crystal	space group	theory	heat of formation [eV/atom]
trigonal Bi$_4$As$_2$S$_3$	No. 164	HSE06+D3	-0.19